Simulation summary

GGA-PBEsol run on Zr2Ti2NbN5 [No. 71], at 8 GPa finished: longest Ti–X distance (X = first-shell neighbor) = 2.185 Å, volumetric change = -2.606 %